DFT results

We ran r2SCAN molecular dynamics on the recoil ejection of SiHF2 from the surface of Si(110), with one H on each top Si atom, then modified (added HF: 1.6 per nm²) (kick along the outward normal to the group SiHF2 as a whole, which has 1 Si-Si bond to the surface and whose Si lies 0.91 Å below the highest atom, 1.25 nm² cell at 0 K) (remark: this method missed its lab check on differences between elements' cohesive energies; the threshold for a recoil of one of its atoms alone could be quite different) and found that its minimum recoil kinetic energy needed to escape the surface is 4.85 eV and its ratio of threshold recoil energy to frozen-atom removal energy is 1.62.